{"formula": "Ti3Ru4Zn", "sg": "R-3m, rhombohedral", "case": "recoil-free γ-ray resonance absorption by ruthenium-99", "xc": "r2SCAN", "average isomer shift relative to Ru metal [mm/s]": -0.12}